First-principles data

MnSiO3 clinopyroxene was studied in r²SCAN+U, where its shortest Si–O distance equals 1.60 Å and its shortest Mn–O distance equals 2.05 Å.
Sr(SH)Cl (C2/m) was studied in r²SCAN+rVV10, where its shortest H–S distance equals 1.34 Å and its shortest Sr–Cl distance equals 2.90 Å.